Calculated properties

1. Ti3Mn2Fe (P4/mmm): r2SCAN (remark: doubtful) density of states within about 0.2 eV of the Fermi level 0.742 states/eV per atom, spin polarisation near the Fermi level -55.09 %, largest spin moment on one atom 1.988 μB
2. CdZr2Al (P4/mmm): BEEF-vdW density of states within about 0.2 eV of the Fermi level 0.723 states/eV per atom, mean Fermi velocity 3.624 10⁵ m/s, shear modulus (Hill average) 45.38 GPa, Young's modulus (Hill average) 116.8 GPa, elastic constant C11 139.6 GPa, elastic constant C12 76.06 GPa
3. tetragonal Mn3Ge (I4/mmm): WC (remark: not the ground state) density of states within about 0.2 eV of the Fermi level 0.725 states/eV per atom, mean Fermi velocity 2.453 10⁵ m/s, spin polarisation near the Fermi level -15.05 %, largest spin moment on one atom 2.041 μB; vs observed: ordered moment = 3.3 μB (D0_22, for Mn, 298 K, composition Mn3.4Ge, site I, alternative solution)
4. Hf3TaO (Pm-3m), +1.5% uniaxial strain along [110]: HSE06 density of states within about 0.2 eV of the Fermi level 0.347 states/eV per atom, energy relative to the unstrained cell 3.215 meV/atom, uniaxial stress, positive in tension 3.868 GPa